First-principles data

- tetragonal titanium trialuminide in I4/mmm, La diffusion via vacancies, replacing aluminum, with an aluminum-site vacancy as its partner: optB86b-vdW on r²SCAN geometries (remark: the same calculation in r2SCAN missed its lab check) diffusion activation energy at constant vacancy concentration 0.66 eV
- amorphous In-Ga-Zn oxide (In:Ga:Zn = 1:3:6), In atom (neighbours O at 2.05, 2.09, 2.13, 2.19 and 2.25 Å; nearest metal Ga at 3.07 Å), defect-free, quenched sample 2: r²SCAN ΔSCF (remark: not checked against measurements; a learned potential made the glass) ΔE_B(In 3d) with respect to the pristine-film In average 0.26 eV
- gaseous 1-ethylcyclopentadiene (EtCpH), C atom (bonded to H and 2 C; C-C 1.35 to 1.46 Å; the lower in binding energy of 2 such), isolated molecule: r²SCAN on r²SCAN+rVV10 geometries Q_Bader of C (ground state) -0.10 e, final-state Bader charge of C, including the core-hole charge -1.24 e
- the reactant complex of the gas-phase ligand exchange RhCl(CO)2 + Si2H6 → RhH(CO)2 + SiH3SiH2Cl, singlet: ωB97X-D3(BJ) S − ΣS(free reactants) at 298 K, 1 bar -161.7 J/(mol K), Rh–Si bond length (additional bond between the reactants) 2.32 Å, Mayer bond index of the additional Rh–Si bond joining the two reactants 0.86, sum of Hirshfeld atomic charges Σq over the fragment from reactant 1 0.06 e
- reaction RhCp(CO)2(g) → Rh(s) + 19/4 C(s) + CO2(g) + 5/4 CH4(g): r²SCAN+rVV10//rev-vdW-DF2 (remark: this method missed its lab check, putting depositions too far uphill) ΔE_el for the reaction -3.61 eV, free energy change of the reaction at 200 °C, 1 bar of each gas -4.04 eV, free energy change of the reaction at 300 °C, 1 bar of each gas -4.12 eV, free energy change of the reaction at 400 °C, 1 bar of each gas -4.20 eV
- second intermediate in the aqueous cleavage of the Si-C bond of SiF3-CH3 (a cluster model of a low-k organosilicate) by HF2⁻, 6 further explicit waters, etchant at 1 mol/L, associative path; at this point: adduct: B3LYP-D4/C-PCM length of the Si–C bond to the leaving group 1.909 Å
- cubic Au2ScAl in Fm-3m, relaxed using the r2SCAN functional: r²SCAN+SOC + Boltzmann transport with a constant mean free path (remark: not checked against measurements) orbital contribution to the transverse MR ratio (3-axis avg., B·λ = 100 T·nm) 0.99 %, orbital contribution to the transverse MR ratio (3-axis avg., B·λ = 1000 T·nm) 38 %, relative resistivity change from orbital motion in a longitudinal magnetic field, averaged over three axes at Bℓ = 100 T nm 0.46 %, relative resistivity change from orbital motion in a longitudinal magnetic field, averaged over three axes at Bℓ = 1000 T nm 9.6 %
- gaseous CoF2(NH2), name: amidodifluorocobalt: ωB97X-D3(BJ) centre-to-ligand Co–F distance 1.744 Å, internuclear separation R(Co–N) 1.814 Å, F–Co–F interatomic angle 128 degrees, ∠F–Co–N 116 degrees
- the gas-phase reaction TaF5 + H2 → TaHF4 + HF: transition-state theory on r²SCAN-D4//PBE0-D3(BJ) (remark: not checked against measurements; the saddle lies below the separated products) log10 k_eff (s⁻¹) per molecule at 100 Pa co-reactant pressure and 200 °C -11.5, log10 k_eff (s⁻¹) per molecule at 100 Pa co-reactant pressure and 300 °C -8.8, log10 k_eff (s⁻¹) per molecule at 100 Pa co-reactant pressure and 400 °C -6.8
- low-density non-crystalline InGaZnO4 (mass density 5.53 g/cm³), Zn atom (bonded to 5 O at 1.94 to 2.23 Å), pristine, quenched model 2: LAK on r²SCAN geometries (remark: such values missed their lab check; a learned potential made the glass) ⁶⁷Zn quadrupolar coupling constant C_Q 16.2 MHz
- amorphous indium gallium zinc oxide with an atomic ratio of In:Ga:Zn = 1:3:2, O atom (bonded to 1 In and 2 Ga; 3.24 Å from the defect) at an O vacancy (charge +2; the missing O was bonded to 2 In and 2 Zn; nearest metals In at 2.0 Å, In at 2.2 Å, Zn at 2.7 Å, Zn at 3.2 Å and Zn at 3.7 Å): DFT-r2SCAN (remark: not checked against measurements; a learned potential made the glass; without the cell's charged background, about 0.2 eV higher per unit of positive charge; with the core hole its sign may differ) initial-state O 1s core-level shift (CLS) from the mean O binding energy in the defect-free film 0.17 eV, defect-induced initial-state shift in the O 1s binding energy of the same atom -0.15 eV
- amorphous Ta2O5 with 4.7 OH per nm², carrying the product of O-H* + Ru(dmbd)(CO)3 → O-Ru(CO)3(dmbd·H)*, reaction Ru(CO)3(dmbd·H)* + H2 → RuH(CO)3* + dmbd·H2, cell footprint 1.27 nm²: HSE06-D3(BJ)//r²SCAN+rVV10 (remark: not checked against measurements; one patch of a glass that a learned potential made; the precursor's own reaction is doubtful; the slab has a lower form) energy of the adsorbed products relative to the separated reactants -0.31 eV, ΔE_r for non-interacting reactants going to non-interacting products 0.70 eV, E(separated products) − E(separated reactants), with the surface annealed 0.47 eV, byproduct desorption energy, E_des 1.02 eV